DFT results

Ni$_3$InSn$_5$ in P6/mmm, no. 191, neutral interstitial N atom (N$_\text{i}$), 27-atom simulation cell by r2SCAN+SOC -> mean density of states in a window of roughly ±0.4 eV centred on E$_F$ 0.506 states/eV per atom
Y$_3$SeS$_2$ in P$\bar{3}$m1, no. 164 by rev-vdW-DF2 -> mean density of states in a window of roughly ±0.4 eV centred on E$_F$ 0.479 states/eV per atom
Zr2VTe6, neutral Te vacancy (next to 3 Zr) in a sheet, 27-atom cell by r2SCAN -> mean density of states in a window of roughly ±0.4 eV centred on E$_F$ 0.349 states/eV per atom, spin polarisation near the Fermi level 55.41 %, highest spin moment of any atom 2.105 μ_B
Ti$_8$Co$_2$PdSb$_4$ in C2, no. 5, Ta-on-Ti substitution (TaTi), 1 of 16 replaced by r2SCAN+SOC -> mean density of states in a window of roughly ±0.4 eV centred on E$_F$ 0.844 states/eV per atom